Computed values

According to DFT (PBEsol), NaCo4Sb12 (Im-3) has a V/N of 22 Å3/atom.
According to MACE-MPA-0 (machine-learned potential), Fe3Co2Ni2 (Cm) has a Voigt–Reuss–Hill shear modulus of 61.20 GPa and an E_Hill of 165.7 GPa.